## freestanding (100)-oriented monoclinic Hf0.5Zr0.5O2 (P21/c) thin film with a thickness of 6 cation layers, Hf and Zr ordered on alternate planes, 2 peroxide-forming O added to each side of the 27 Å² slab cell
r2SCAN+rVV10 results
remark: not checked against measurements
surface stress along the cell's 5.21 Å edge (positive if tensile): 0.63 N/m
surface stress perpendicular to the cell's 5.21 Å edge (positive if tensile): 1.36 N/m
magnitude of the shear surface stress along the cell's 5.21 Å edge: 0.00 N/m

## free-standing (001) slab of antipolar orthorhombic (Pbca) HfO2 with 6 cation layers, indices based on a 10.0 × 5.2 × 5.0 Å unit cell, F substituted for 2 O per 52 Å² on each face, 2 F per O removed
r2SCAN+rVV10 results
remark: not checked against measurements
surface stress along the cell's 5.21 Å edge (positive if tensile): -0.53 N/m
surface stress perpendicular to the cell's 5.21 Å edge (positive if tensile): 2.03 N/m
magnitude of the shear surface stress along the cell's 5.21 Å edge: 0.00 N/m